Calculated properties

GaInS2, freestanding sheet, using the InGaSe2 cell parameters / DFT (PBEsol) (remark: doubtful) / electron affinity 5.01 eV
La2OSe2, sheet / DFT (PBE) / electron affinity 4.39 eV
PtSe2, sheet / RPBE / electron affinity 4.27 eV
tin monoselenide, freestanding sheet, using the GeSe cell parameters / HSE06@PBE / electron affinity 2.98 eV
BiSbSe2Te, freestanding sheet, in-plane εxx = εyy = +1% / DFT (PBE) / electron affinity 4.94 eV
germanium selenide, freestanding sheet / DFT (PBEsol) / electron affinity 3.44 eV
GaInSSe, freestanding sheet / hybrid DFT (HSE06) / electron affinity 4.34 eV
arsenic(III) sulfide, freestanding sheet / HSE06@PBE / electron affinity 3.06 eV